| Compound | System | Functional | Remark | Lower limit of log10 of the uptake rate on Ru(0001) over that on SiO2 (250 °C) | Lower limit of log10 of the uptake rate on Ru(0001) over that on SiO2 (350 °C) | Upper limit of log10 of the uptake rate on Ru(0001) over that on SiO2 (250 °C) | Upper limit of log10 of the uptake rate on Ru(0001) over that on SiO2 (350 °C) |
|---|---|---|---|---|---|---|---|
| bare Ru(0001) vs. a-SiO2 (4.1 OH/nm²) | initial uptake of tricarbonyl(trimethylenemethane)ruthenium after the inhibitor N,N-dimethylaniline (100 Pa; a layer with a one-molecule gap in each cell wherever it stays), 10 Pa precursor partial pressure | transition-state theory on r2SCAN+rVV10 (no better than guessing on published processes) | this method missed its lab check on sticking probabilities; first steps on ideal surfaces, not a film's selectivity; one patch of a glass that a learned potential made; the limits are for a further step that takes 1 s or no time; the reference surface relaxed to a lower form; the slab has a lower form; this approach missed its lab check on selectivity; uptake on Ru(0001) may be too high | 7.3 | 7.0 | 8.8 | 10.3 |